rhodium iridium zinc germanide RhIrZn4Ge2 (P-6m2) by DFT-r2SCAN (remark: metallic, and in good metals electrons carry most of the heat) => B/G 2.61, longitudinal speed of sound 4.80 km/s, shear wave velocity 2.42 km/s, average sound velocity 2.71 km/s, Debye temperature θ_D 325 K, glass limit of κ_lat 0.87 W/(m·K)